Computed values

| crystal | symmetry | case | functional | remark | result |
|---|---|---|---|---|---|
| ordered In$_{0.75}$Al$_{0.25}$P | P$\bar{4}$2m | Zn$_{\mathrm{Al}}$, -2.4% biaxial strain in the (001) plane, 1/4 doping | DFT-LDA | doubtful: it includes the strain energy of another functional's geometry | substitutional energy 1.36 eV |
| (100) ordered PtGe$_{0.5}$Si$_{0.5}$ surface | Pmma | 9.9 Å thick film | DFT-LDA | - | near-Fermi-level density of states (DOS, window half-width ≈ 0.2 eV) 0.191 states/eV per atom |
| NbW2SiGe5 | Cm | - | r2SCAN meta-GGA | - | near-Fermi-level density of states (DOS, window half-width ≈ 0.2 eV) 0.291 states/eV per atom |
| 3R-moly disulfide | R3m | ultrathin sheet, 2L | r2SCAN+D3(BJ) | - | cleavage energy 0.46 J/m^2 |
| Cd$_{2}$PI | P3m1 | neutral V$_{\mathrm{P}}$, cell size N$_{atoms}$ = 36 | DFT (PBEsol) | - | average outward displacement of the defect's nearest neighbors -0.367 Å; displacement d$_{max}$ of the most displaced host atom 2.501 Å |
| ordered In$_{0.25}$Ga$_{0.75}$As$_{0.75}$Sb$_{0.25}$ | Cm | - | DFT-LDA | - | enthalpy of formation -0.22 eV per atom |
| Ta$_{4}$WC$_{5}$ | Immm | - | DFT (PBEsol) | - | enthalpy of formation -0.50 eV per atom |
| AuZnGa | - | (10$\bar{1}$0) thin film, thickness t ≈ 12 Å (ordered-cell indices) | WC | - | calculated energy gap 0.00 eV |
| Fe$_{9}$In$_{2}$GeC$_{3}$ | P$\bar{3}$m1 | - | DFT (PBEsol) | - | enthalpy of formation -0.04 eV per atom |
| Ga4Se3S | - | neutral S vacancy in a sheet, 32-atom cell | HSE06@PBE | - | calculated largest energy gap near the Fermi level 1.591 eV; calculated energy gap between occupied and unoccupied states 1.591 eV |
| Cd$_{4}$MnTe$_{5}$ | I$\bar{4}$ | neutral Cd$_{\mathrm{Te}}$ (next to 4 Cd), 30-atom host supercell, chemical potentials taken from the elemental phases | DFT (PBE) | doubtful: it includes the strain energy of another functional's geometry | formation energy 2.89 eV |
| (11$\bar{2}$0) ordered GaP$_{0.2}$As$_{0.8}$ surface | R3m | 8.1 Å thick film | DFT (PBE) | - | ionization potential (IP) 5.03 eV |